Computed values

r2SCAN+rVV10 run on slab model of the cubic HfO₂ (100) surface (Fm-3m, free-standing, 2 cation layers), bare surfaces, constrained to its original symmetry (remark: not checked against measurements; keeps its phase only while its symmetry is held) finished: surface stress along the 5.04 Å cell edge (tensile positive) = 5.37 N/m, surface stress perpendicular to the 5.04 Å cell edge (tensile positive) = 5.37 N/m, magnitude of the surface shear stress along the 5.04 Å cell edge = 0.02 N/m
r2SCAN+rVV10 run on a free-standing (001) film of 6 cation layers cut from polar orthorhombic (Pca21) Hf0.5Zr0.5O2, polar axis c, Hf and Zr in alternate planes, with 1 × (OH⁻ added on the positive face and H⁺ added on the negative face) per 26 Å² cell (remark: not checked against measurements) finished: surface stress along the 5.04 Å cell edge (tensile positive) = 2.11 N/m, surface stress perpendicular to the 5.04 Å cell edge (tensile positive) = -0.56 N/m, magnitude of the surface shear stress along the 5.04 Å cell edge = 2.49 N/m